First-principles data

compound & case & functional & remark & 0/-1 CTL referenced to the VBM of amorphous InGaZn4O7 [eV] \\
\hline
N replacing O near the interface of an amorphous HfO2 layer on amorphous InGaZn4O7 & 2.9 Å from interface 2 in a-InGaZn4O7, coordinated by 1 Ga and 3 Zn & DFT (r2SCAN) & one site in one model; a metastable level in HSE06; the glass itself may hold the carrier; the same calculation in HSE06 missed its lab check & 1.01 \\